Simulation summary

## In2AlSb3 in #156
PET-OMat-S (machine-learned potential) results
atomic volume: 34.3 Å^3/atom

## SnPb2Se2Te in #12, substitutional aluminum on the tin site, on 1 of 5 sublattice sites
DFT-LDA results
remark: doubtful
energy of substitution: -0.30 eV

## CsLaNF in R3m
DFT (PBE) results
remark: doubtful
hole eff. mass (directional harmonic avg.): 2.722 mₑ

## Ti4TaMo2Al9 in #47
DFT-LDA results
E_form: -0.33 eV atom⁻¹

## (010) CdHgZnTe3 surface in #8, 6.9-Å-thick slab
DFT (PBEsol) results
E_vac − E_VBM: 5.21 eV

## SrCaIr2O6 in #38
LAK results
remark: doubtful
mixing enthalpy with respect to Cmcm CaIrO3 and Cmcm SrIrO3: 6.535 meV atom⁻¹

## RuCo4Si10 in C2/m
DFT-LDA results
density of states within about 0.4 eV of the Fermi energy: 0.425 states/eV per atom

## Hg3Mg3Se5S in P31m
DFT (PBEsol) results
atomic volume: 27.0 Å^3/atom